crystal  system  functional  remark  optical effective mass along a (undoped host with as many electrons in rigid bands) [m_e]  optical effective mass along b (undoped host with as many electrons in rigid bands) [m_e]  optical effective mass along c (undoped host with as many electrons in rigid bands) [m_e]
MgZnO2 (Pmc21) with Nb on 6.25% of the Mg sites (1.3×10²¹ cm⁻³)  ordered alloy, periodic array of neutral dopants, at the undoped r2SCAN lattice, no spin-orbit coupling  r2SCAN meta-GGA  the same calculation in HSE06 missed its lab check  0.496  0.516  0.505
substitutionally In-doped MgZnO$_2$ (Pmc21), In_Mg on 3.12% of the Mg sites, 6.6×10²⁰ cm⁻³  ordered alloy, periodic dopants in charge state q = 0, undoped lattice parameters from r2SCAN, w/o SOC  LAK on r²SCAN geometries  the same calculation in HSE06 missed its lab check  0.432  0.449  0.442